DFT results

Calculations on TaMn$_{2}$As$_{2}$F$_{3}$ (Cm) with r2SCAN+rVV10 yield a density of 6.35 g/cm³, an E$_{hull}$ (compound itself excluded from the hull) of 273 meV atom⁻¹ and a cohesive energy E$_{c}$ of 4.61 eV atom⁻¹.
With DFT (PBE), we obtain for HfTbF$_{7}$ (P2$_{1}$/m) a density of 5.39 g/cm³ and an E$_{hull}$ (compound itself excluded from the hull) of -19 meV atom⁻¹.
Calculations on CrCo$_{2}$LiO$_{4}$ (C2/c) with r2SCAN+U yield a density of 5.46 g/cm³ and an E$_{hull}$ (compound itself excluded from the hull) of 37 meV atom⁻¹.
Calculations on NiZn$_{2}$F$_{6}$ (P-31m) with r2SCAN+rVV10 yield a density of 5.11 g/cm³, an E$_{hull}$ (compound itself excluded from the hull) of 35 meV atom⁻¹ and a cohesive energy E$_{c}$ of 3.98 eV atom⁻¹.
With r2SCAN+rVV10, we obtain for AgBa2NbO6 (I4/m) a density of 6.65 g/cm³, an E$_{hull}$ (compound itself excluded from the hull) of 55 meV atom⁻¹ and a cohesive energy E$_{c}$ of 5.60 eV atom⁻¹.
Calculations on Y$_{2}$Ca$_{7}$O$_{10}$ (P-1) with DFT (r2SCAN) yield a density of 3.73 g/cm³, an E$_{hull}$ (compound itself excluded from the hull) of 58 meV atom⁻¹ and a cohesive energy E$_{c}$ of 6.03 eV atom⁻¹.
Calculations on TiNa$_{2}$Cs$_{2}$Te$_{4}$ (C222) with r2SCAN+rVV10 yield a density of 3.88 g/cm³, an E$_{hull}$ (compound itself excluded from the hull) of 13 meV atom⁻¹ and a cohesive energy E$_{c}$ of 3.21 eV atom⁻¹.
Calculations on Ra$_{2}$CmNbO$_{6}$ (Fm-3m) with DFT (r2SCAN) yield a density of 9.08 g/cm³, an E$_{hull}$ (compound itself excluded from the hull) of -53 meV atom⁻¹ and a cohesive energy E$_{c}$ of 6.23 eV atom⁻¹.
Calculations on TbPtBi (P63mc) with DFT (r2SCAN) yield a density of 12.91 g/cm³ and a total density of states (TDOS) at E$_{F}$ of 0.102 per eV per atom.
With DFT (PBE), we obtain for alpha-Rh$_{2}$As a density of 9.88 g/cm³, an E$_{hull}$ (compound itself excluded from the hull) of -93 meV atom⁻¹, a cohesive energy E$_{c}$ of 5.26 eV atom⁻¹ and a total density of states (TDOS) at E$_{F}$ of 0.37 per eV per atom.
With DFT (r2SCAN), we obtain for SnSe (stannous selenide) (P4$_{1}$2$_{1}$2) a density of 5.92 g/cm³, an E$_{hull}$ (compound itself excluded from the hull) of 17 meV atom⁻¹ and a cohesive energy E$_{c}$ of 3.33 eV atom⁻¹. In experiments on SnSe (Pnma), the density is 6.18 g/cm³ (theoretical (fully dense) density) and the cohesive energy is 619 kJ/mol (heats of formation).
With DFT (PBE), we obtain for double perovskite ScBa$_{2}$SbO$_{6}$ a density of 6.26 g/cm³, an E$_{hull}$ (compound itself excluded from the hull) of -101 meV atom⁻¹ and a cohesive energy E$_{c}$ of 5.58 eV atom⁻¹. Experimentally, ScBa2SbO6 (tetragonal) has a density of 6.54 g/cm³.